Computed values

With HSE, we obtain for orthorhombic CdZn$_{4}$S$_{2}$Se$_{3}$ (No. 44) (biaxially strained by -3% in the (100) plane) a conduction-band effective mass of 0.16 m_0.
Calculations on ScTaO4 (P21) with r²SCAN (remark: doubtful) yield a harmonic mean of the directional hole effective masses of 3.375 m_0.
With PET-OMat-S (machine-learned potential), we obtain for MoRu4Ge3 (I4/mmm) (remark: without LO-TO splitting) a highest Γ-point phonon frequency of 250 cm⁻¹.
With HSEsol, we obtain for tetragonal dizinc titanate (No. 91) a calculated lowest direct bandgap of 4.128 eV. When Zn2TiO4 (cubic inverse spinel, Fd-3m) is measured, the optical gap is 3.56 eV (direct Tauc plot, phase assigned within multiphase powder, diffuse reflectance Tauc plot).
Calculations on Ti2V2C3 (C2/m) (-2.25% biaxial strain in the (001) plane, other dimensions held) with r²SCAN (remark: doubtful) yield a ΔE vs. the undeformed cell of 19.73 meV atom⁻¹.
With GGA-PBEsol, we obtain for LiHfCoGe (F-43m) a mass density of 10.05 g cm⁻³, an average nearest-neighbor distance of 2.572 Å, a lattice constant a of 5.940 Å and an avg. NN distance at the Co site (8 neighbors) of 2.572 Å.
Calculations on tetragonal Sr$_{2}$RhCdN (No. 123) (+2% axial strain in the [001] direction) with SevenNet-l3i5 (machine-learned potential) yield a V/N of 23.9 Å3/atom.
With LDA+SOC, we obtain for tetragonal TaPd (No. 129) (biaxially strained by -1.5% in the (001) plane) a density of states within about 0.2 eV of the Fermi energy of 0.594 states/eV per atom and an average v$_{F}$ of 4.202 10⁵ m/s.